Calculated properties

Crystal & Symmetry & System & Theory & Remark & Isotropic ²³Na hyperfine coupling a [MHz] & Axial ²³Na hyperfine coupling b (A∥ = a + 2b) [MHz] \\
\hline
α-quartz SiO2 & P3221 & C on Si's site next to interstitial Na, charge 0, spin 1/2, about C1 symmetry, nucleus: Na with 6 O at 2.10 to 2.77 Å, part of the defect, 2.91 Å from the atom with the most spin & r2SCAN on HSE06 geometries & the isotropic part lacks core polarization & 10.5 & 0.82 \\